First-principles data

With r2SCAN meta-GGA, we obtain for Cu (No. 225) (stretched along [100] with all other stress components relaxed to a constant 2 GPa hydrostatic tension, stress and strain in excess of their hydrostatic values) (remark: past the first instability in r2SCAN) a true stress at 25.6% tensile strain of 23.4 GPa, a true stress at 26.2% tensile strain of 23.6 GPa, a true stress at 27.5% tensile strain of 24.2 GPa, a true stress at 30% tensile strain of 25.1 GPa, a true stress at 32.5% tensile strain of 25.6 GPa and a true stress at 35% tensile strain of 25.8 GPa.